{"formula": "Y2Au2In", "sg": "P4/mbm", "case": "neutral Au vacancy, 30-atom cell", "xc": "r2SCAN+SOC", "density of states within about 0.4 eV of the Fermi level [states/eV per atom]": 0.578}
{"formula": "HfCo2Ga", "sg": "P63/mmc", "case": "neutral Ga vacancy, 32-atom cell", "xc": "DFT (PBEsol)", "density of states within about 0.4 eV of the Fermi level [states/eV per atom]": 1.128, "spin polarisation near the Fermi level [%]": -24.79, "net spin moment of the cell [μB]": 5.678, "largest spin moment on one atom [μB]": 0.666}
{"formula": "AgCuAl₃", "sg": "I4mm", "xc": "DFT (LDA)", "remark": "doubtful", "density of states within about 0.4 eV of the Fermi level [states/eV per atom]": 0.336}
{"formula": "PtCu₃", "sg": "Pm3̄m", "case": "substitutional Re on the Cu site, 1 in 24", "xc": "BEEF-vdW", "density of states within about 0.4 eV of the Fermi level [states/eV per atom]": 0.414}
{"formula": "Zr2InN", "sg": "P21/m", "case": "C substituting for N, 1 in 8", "xc": "hybrid DFT (HSE06)", "density of states within about 0.4 eV of the Fermi level [states/eV per atom]": 0.418}
{"formula": "Ta₅NbW₆", "sg": "Immm", "case": "neutral vacant Ta site (site 1 of 3), 24-atom cell", "xc": "hybrid DFT (HSE06)", "density of states within about 0.4 eV of the Fermi level [states/eV per atom]": 0.698}
{"formula": "PtSTe", "sg": "C2/m", "case": "neutral S-on-Pt antisite, 36-atom cell", "xc": "rev-vdW-DF2", "density of states within about 0.4 eV of the Fermi level [states/eV per atom]": 0.284}
{"formula": "V4N", "sg": "Pm-3m", "xc": "DFT (PBEsol)", "density of states within about 0.4 eV of the Fermi level [states/eV per atom]": 1.159, "elastic constant C11 [GPa]": 298.2, "elastic constant C12 [GPa]": 218.6, "elastic constant C44 [GPa]": -11.73}
{"formula": "Mo₃Se₃I", "sg": "R3̄", "case": "neutral vacant Mo site, 28-atom cell", "xc": "hybrid DFT (HSE06)", "remark": "doubtful: the average over energy may be far from the value at the Fermi level itself, and can even change the other way", "density of states within about 0.4 eV of the Fermi level [states/eV per atom]": 0.211}
{"formula": "ordered Si₃.₅Ge₁.₅C₂", "sg": "P1", "case": "substitutional B on the C site (site 1 of 4), 1 in 8", "xc": "DFT (r2SCAN)", "density of states within about 0.4 eV of the Fermi level [states/eV per atom]": 0.108}
{"formula": "tetragonal Pt₃Al", "sg": "P4/mbm", "case": "substitutional Ga on the Al site, 1 in 8", "xc": "DFT (r2SCAN)", "density of states within about 0.4 eV of the Fermi level [states/eV per atom]": 0.512}
{"formula": "La₂Cu₂O₅", "sg": "Pbam", "xc": "optB88-vdW", "density of states within about 0.4 eV of the Fermi level [states/eV per atom]": 0.246}